With PET-OMat-S (machine-learned potential), we obtain for CoMgIn₃ in Pm3̄m a volume of 25 Å³ per atom.
Calculations on MgCdTi₂N₄ in Pc with PET-OMat-S+D3(BJ) (machine-learned potential) yield a volume of 13 Å³ per atom.